First-principles data

formula, system, theory, remark, Ea [eV], backward activation energy from the adsorbed product complex [eV], "effective activation barrier E_eff (maximum height of any state above any preceding state, desorption included) [eV]"
"hydroxylated α-cristobalite SiO₂(101) (single silanols, 4.9 OH/nm²)", "reaction O-H* + O-Zr(NMe2)3* → (O)2Zr(NMe2)2* + HNMe2 (later ligand exchange; following O-H* + Zr(NMe2)4 → O-Zr(NMe2)3* + HNMe2; the grafted Zr is bonded to one O and one OH of the surface), periodic cell with a 1.63 nm² cross section", r²SCAN+rVV10, this method missed its lab check on barriers; the starting surface has a lower form, 0.02, 1.16, 0.96